* HgGa4Sb4Te (space group R3m): r²SCAN+rVV10 closest Ga–Te contact distance 2.62 Å, closest Ga–Sb contact distance 2.65 Å, closest Hg–Sb contact distance 2.71 Å
* lanthanum arsenide LaAs2 (space group P21/c, No. 14): r²SCAN+rVV10 NN As–As separation 2.46 Å, closest La–As contact distance 3.06 Å
* Y2Rh2Al intermetallic (space group C2/c, No. 15): r2SCAN closest Rh–Al contact distance 2.51 Å, closest Y–Rh contact distance 2.89 Å
* C6H9KO8 (space group P21): r²SCAN+rVV10 closest H–O contact distance 0.98 Å, closest H–C contact distance 1.09 Å, closest C–O contact distance 1.23 Å, closest K–O contact distance 2.72 Å